formula & symmetry & method & remark & mixing energy relative to Na2MgZnAs2 and Na2MgZnSb2 in the P-4m2 structure [meV/atom] \\
\hline
Na2MgZnSbAs & Pmm2 & HSE06 & doubtful: the cell and its end members may not have kept one structure & 13.26 \\
orthorhombic Zn2Mg2Na4SbAs3 & Fmm2 & B1WC & doubtful: it includes the strain energy of another functional's geometry & 9.816 \\